Computed values

Compound  Space group  System  Method  Calculated band gap [eV]
YBe2C4  Cmcm  -  PBEsol  0.00
HfBe2F8  #118  -  HSE06  9.27
Be2SiC2  #137  -  HSE06  1.68
In2MgF4  #135  -  HSE06  2.16
CdBaAsF  #129  -  HSE06  1.65
Mg13Rb  #226  -  r2SCAN  0.00
ordered ZnTe0.25S0.75  #121  start: r²SCAN  GW (G₀W₀@r²SCAN)  2.99
Al2Si3C4O  Cmc21  -  HSE06  3.42